DFT results

When the (100) facet of UBiTe (P4/nmm) (t_film = 6.5 Å) is calculated with PBEsol, the density of states within about 0.2 eV of the Fermi level is 2.371 states/eV per atom, the spin polarisation near the Fermi level is 95.94 % and the largest spin moment on one atom is 2.312 μB.
We ran LDA on the (0001) facet of Mg2In7 (P-31m) (t_film = 21.9 Å) (remark: doubtful: the k-mesh, or the interpolation on it, may be too coarse) and found that its density of states within about 0.2 eV of the Fermi level is 0.376 states/eV per atom.
When Pd4BiAs3 (Imm2) is calculated with optB88-vdW, the density of states within about 0.2 eV of the Fermi level is 0.433 states/eV per atom.
When the (010) facet of W2MoVO8 (Cmm2) (t_film = 10.2 Å) is calculated with PBEsol, the density of states within about 0.2 eV of the Fermi level is 0.404 states/eV per atom, the spin polarisation near the Fermi level is 6.82 % and the largest spin moment on one atom is 0.649 μB.
We ran PBEsol on the (100) facet of Ir3Rh (I4/mmm) (t_film = 3.8 Å) and found that its density of states within about 0.2 eV of the Fermi level is 1.950 states/eV per atom.
We ran PBEsol on the (110) surface of GaGe2Sb (I-42d) (6.3 Å film) (remark: doubtful) and found that its density of states within about 0.2 eV of the Fermi level is 0.242 states/eV per atom.
When the (100) facet of ordered Hf0.8Ti0.2C (I4/m) (t_film = 10.8 Å) is calculated with rev-vdW-DF2, the density of states within about 0.2 eV of the Fermi level is 0.197 states/eV per atom.
We ran WC on AuAsTe (C2/m) and found that its density of states within about 0.2 eV of the Fermi level is 0.308 states/eV per atom.
When the (100) surface of CaMg2Zn9 (C2/m) (12.7 Å film) is calculated with BEEF-vdW, the density of states within about 0.2 eV of the Fermi level is 0.325 states/eV per atom.
We ran HSE06 on the (11-20) facet of Ge3Si2C (P3m1) (t_film = 5.6 Å) and found that its density of states within about 0.2 eV of the Fermi level is 0.193 states/eV per atom.
When the (001) facet of WRh3 (Pmmn) (t_film = 4.7 Å) is calculated with HSE06, the density of states within about 0.2 eV of the Fermi level is 0.897 states/eV per atom.
We ran PBEsol on the (110) facet of Y8C4Bi (C2/m) (t_film = 3.5 Å) and found that its density of states within about 0.2 eV of the Fermi level is 0.840 states/eV per atom.